DFT results

tetragonal La<sub>2</sub>Ni<sub>4</sub>CuSn<sub>3</sub> [P-4m2] was studied in r²SCAN, where its spectral extent of optical hyperbolicity equals 0.00 eV and its ⟨ε<sub>2</sub>^inter⟩ (800–2500 nm) equals 27.